Simulation summary

According to HSE06 hybrid DFT, CuAl2-type FeGe2 (ε_biax = +2.4% in the (110) plane) has a magnetic moment per atom of 0.8 μB per atom.

At the DFT (PBEsol) level, orthorhombic InPrSe2 in Amm2, No. 38 shows a magnetic moment per atom of 0.5 μB per atom.

According to r2SCAN meta-GGA, tetragonal Mn3Nb2Ti in P4/mmm, No. 123 (-0.5% [100] uniaxial strain) has a magnetic moment per atom of 0.1 μB per atom.

At the HSE06 hybrid DFT level, Mn2Ru4Al3In3 in I4/mmm shows a magnetic moment per atom of 0.7 μB per atom.

According to HSE06 hybrid DFT, VFeF6 in R-3 (+1% biaxial strain in the (0001) plane) has a magnetic moment per atom of 0.4 μB per atom.

According to HSE06 hybrid DFT, tetragonal Ir8Mn in I4/mmm, No. 139 has a magnetic moment per atom of 0.1 μB per atom.

According to r2SCAN meta-GGA, spinel V2MgO4 (uniaxial strain ∥ [001]: +1.6%, transverse dimensions constant) (remark: not the ground state) has a magnetic moment per atom of 0.6 μB per atom.

According to r2SCAN meta-GGA, CuCd2Zn3O6 in R3 has a magnetic moment per atom of 0.1 μB per atom.

According to r2SCAN meta-GGA, VMn3Sn2C2 in P3m1 (on the lattice of VMn3Ga2C2) has a magnetic moment per atom of 0.8 μB per atom.

According to r2SCAN meta-GGA, LiYNiSi in F-43m (on the lattice of LiYPdSi) has a magnetic moment per atom of 0.0 μB per atom.

According to PBEsol+SOC, Hf3VP4 in P3m1 (on the lattice of Hf3TiP4) has a magnetic moment per atom of 0.0 μB per atom.

At the HSE06 hybrid DFT level, cubic Cu3V in Pm-3m, No. 221 (using the VIr3 cell parameters) shows a magnetic moment per atom of 1.0 μB per atom.

Experimentally, Co0.25Ni0.75 (alloy, fcc, Fm-3m) has a saturation moment per atom of 0.876 μB (298 K). According to PBEsol+SOC, L12 CoNi3 in Pm-3m, No. 221 has a magnetic moment per atom of 0.9 μB per atom.

According to HSE06 hybrid DFT, tetragonal MnY2ZnMg2 in I4mm, No. 107 has a magnetic moment per atom of 0.7 μB per atom.

At the PBE0 level, tetragonal FeO2 in P4_2nm, No. 102 (+0.8% [100] uniaxial strain) shows a magnetic moment per atom of 0.0 μB per atom.

According to MN15-L, cubic AlTiIrNb in F-43m, No. 216 (remark: not the ground state) has a magnetic moment per atom of 0.7 μB per atom.